DFT results

Q: What does DFT-r2SCAN give for AgHg₇Mg₈Te₁₆ (P-4)?
A: The volumetric mass density is 5.66 g/cm³, the energy above the convex hull of competing phases is 35 meV per atom, the cohesive energy is 2.34 eV atom⁻¹ and the DOS at the Fermi level is 0.32 per eV per atom.

Task: estimate the DFT-r2SCAN result for Ag₃Cr₄S₈ (R3m).
Answer: atomic volume 18.9 A^3/atom

Q: What does DFT-r2SCAN give for NH4CuF3 (I4/mcm)?
A: The atomic volume is 7.5 A^3/atom.

Q: What does DFT-r2SCAN give for Ti3CoNi2Ga3 (P-62c)?
A: The computed E_gap is 0.00 eV.

Q: What does DFT-r2SCAN give for Sn3V4O16 (C2/m)?
A: The E_form is -2.21 eV atom⁻¹.

Q: What does DFT-HSE06 give for F₁₂Li₆PbZn (R-3)?
A: The computed E_gap is 4.42 eV.

Task: estimate the DFT-r2SCAN result for C₂Hf₂Nb₃ (I4/mmm).
Answer: atomic volume 15.3 A^3/atom

Q: What does DFT-r2SCAN give for the (111) surface of Li7Zn4GaN6 (C222) (remark: may be polar)?
A: The surface energy is 1.19 J/m2.

Task: estimate the DFT-HSE06 result for AgBeGaTe₃ (P2₁2₁2₁).
Answer: computed E_gap 1.99 eV

Q: What does DFT-r2SCAN give for BNi₉Sr₂ (P6/mmm) (remark: the magnetic order is undecided)?
A: The maximum local moment m_max is 0.63 μ_B, the magnetisation μ0M is 0.22 T, the Fermi-level spin polarization magnitude is 67 % and the energy gain of the FM state over the most stable alternative spin configuration is 2 meV per magnetic atom.

Q: What does DFT-r2SCAN give for CdCu₂S₂Se₂Si (100) (C2) (remark: may be polar)?
A: The surface energy is 0.97 J/m2.

Task: estimate the r2SCAN+rVV10 result for Cd₃MgS₄ (P-43m).
Answer: volumetric mass density 4.18 g/cm³, energy above the convex hull of competing phases 17 meV per atom and cohesive energy 3.25 eV atom⁻¹